Computed values

According to r²SCAN, Ba4BiO6 (barium bismuth oxide) in R-3c, rhombohedral (under biaxial strain of +2.4% in the (10-10) plane, other dimensions fixed) has a mean NN distance of 2.479 Å, a distance from oxygen to the closest atom in its first coordination shell of 2.295 Å and a maximum distance from O to its first-shell neighbors of 2.304 Å.